First-principles data

With r2SCAN, we obtain for MgSi (Cmcm) an unscreened intraband plasma energy of 5.40 eV, a minimum unscreened plasma energy over polarizations of 3.91 eV, a lowest plasmon frequency of 15.10 eV, a solar absorptivity of the opaque material of 45 %, a T_vis of a 10 nm film of 19 % and a width of the hyperbolic frequency range of 0.26 eV.
With r2SCAN, we obtain for YMgIr (Pnma) an unscreened intraband plasma energy of 3.61 eV, a minimum unscreened plasma energy over polarizations of 3.46 eV, a lowest plasmon frequency of 13.03 eV, a plasmonic FOM (−Re ε/Im ε) at 633 nm of 0.07, a solar absorptivity of the opaque material of 42 % and a T_vis of a 10 nm film of 23 %.
Calculations on PdCuAg2 (Pmma) with r2SCAN yield an unscreened intraband plasma energy of 6.84 eV, a minimum unscreened plasma energy over polarizations of 6.57 eV, a plasmonic FOM (−Re ε/Im ε) at 633 nm of 0.66, a solar absorptivity of the opaque material of 30 %, a T_vis of a 10 nm film of 32 % and a width of the hyperbolic frequency range of 0.00 eV.
With r2SCAN, we obtain for Pt6In2H (Fm-3m) an unscreened intraband plasma energy of 3.74 eV, a lowest plasmon frequency of 19.78 eV, a plasmonic FOM (−Re ε/Im ε) at 633 nm of 0.11, a solar absorptivity of the opaque material of 39 %, a T_vis of a 10 nm film of 13 % and an average imaginary part of the interband relative permittivity (800–2500 nm) of 23.
With r2SCAN+rVV10, we obtain for Sb (Im-3m) an unscreened intraband plasma energy of 11.67 eV, a lowest plasmon frequency of 16.00 eV, a plasmonic FOM (−Re ε/Im ε) at 633 nm of 1.4, a solar absorptivity of the opaque material of 13 %, a T_vis of a 10 nm film of 9 % and an average imaginary part of the interband relative permittivity (800–2500 nm) of 22.
With r2SCAN+rVV10, we obtain for TlAmS2 (R-3m) an unscreened intraband plasma energy of 1.58 eV, a minimum unscreened plasma energy over polarizations of 0.08 eV, a lowest plasmon frequency of 8.49 eV, a threshold photon energy ħω_ib for interband absorption of 0.42 eV, a solar absorptivity of the opaque material of 74 % and a T_vis of a 10 nm film of 58 %.
Calculations on ordered CaPd2Ge0.5Si0.5 (P-3m1) with r2SCAN yield an unscreened intraband plasma energy of 5.93 eV, a minimum unscreened plasma energy over polarizations of 3.53 eV, a lowest plasmon frequency of 12.69 eV, a plasmonic FOM (−Re ε/Im ε) at 633 nm of 1.3, a solar absorptivity of the opaque material of 35 % and a T_vis of a 10 nm film of 55 %.
With r2SCAN, we obtain for ordered Mg0.7Zn0.3 (P63mc) an unscreened intraband plasma energy of 4.56 eV, a minimum unscreened plasma energy over polarizations of 4.39 eV, a lowest plasmon frequency of 11.33 eV, a plasmonic FOM (−Re ε/Im ε) at 633 nm of 1.5, a solar absorptivity of the opaque material of 17 % and a T_vis of a 10 nm film of 18 %.
Calculations on YZn3 (Cmcm) with r2SCAN yield an unscreened intraband plasma energy of 4.90 eV, a minimum unscreened plasma energy over polarizations of 4.15 eV, a lowest plasmon frequency of 13.42 eV, a plasmonic FOM (−Re ε/Im ε) at 633 nm of 0.81, a solar absorptivity of the opaque material of 32 % and a T_vis of a 10 nm film of 34 %.
With r2SCAN, we obtain for Mg2Pd3Cu3 (Pmmm) an unscreened intraband plasma energy of 5.56 eV, a minimum unscreened plasma energy over polarizations of 5.35 eV, a plasmonic FOM (−Re ε/Im ε) at 633 nm of 0.52, a solar absorptivity of the opaque material of 32 %, a T_vis of a 10 nm film of 26 % and a width of the hyperbolic frequency range of 0.00 eV.
Calculations on Cu3ZnCo4O12 (Im-3) with r2SCAN+U yield an unscreened intraband plasma energy of 1.55 eV, a minimum unscreened plasma energy over polarizations of 1.50 eV, a lowest plasmon frequency of 8.05 eV, a solar absorptivity of the opaque material of 69 %, a T_vis of a 10 nm film of 43 % and an average imaginary part of the interband relative permittivity (800–2500 nm) of 2.0.
Calculations on TiRh3Ga2 (Cmmm) with r2SCAN yield an unscreened intraband plasma energy of 4.02 eV, a minimum unscreened plasma energy over polarizations of 2.47 eV, a lowest plasmon frequency of 19.11 eV, a solar absorptivity of the opaque material of 48 %, a T_vis of a 10 nm film of 20 % and a width of the hyperbolic frequency range of 0.00 eV.
With r2SCAN, we obtain for ordered Rh2As0.8P0.2 (R-3m) an unscreened intraband plasma energy of 5.94 eV, a minimum unscreened plasma energy over polarizations of 5.60 eV, a lowest plasmon frequency of 12.85 eV, a solar absorptivity of the opaque material of 42 %, a T_vis of a 10 nm film of 26 % and a width of the hyperbolic frequency range of 0.00 eV.
With r2SCAN, we obtain for Cu3AuGe (Cmcm) an unscreened intraband plasma energy of 6.56 eV, a minimum unscreened plasma energy over polarizations of 6.15 eV, a lowest plasmon frequency of 13.55 eV, a plasmonic FOM (−Re ε/Im ε) at 633 nm of 0.97, a solar absorptivity of the opaque material of 30 % and a T_vis of a 10 nm film of 31 %.
With r2SCAN, we obtain for In3Ga2Sn3 (Immm) an unscreened intraband plasma energy of 8.72 eV, a minimum unscreened plasma energy over polarizations of 8.33 eV, a lowest plasmon frequency of 12.43 eV, a plasmonic FOM (−Re ε/Im ε) at 633 nm of 1.8, a solar absorptivity of the opaque material of 11 % and a T_vis of a 10 nm film of 10 %.
Calculations on Y3AgN (Imma) with r2SCAN yield an unscreened intraband plasma energy of 2.49 eV, a minimum unscreened plasma energy over polarizations of 2.24 eV, a lowest plasmon frequency of 11.95 eV, a solar absorptivity of the opaque material of 57 %, a T_vis of a 10 nm film of 40 % and a width of the hyperbolic frequency range of 0.00 eV.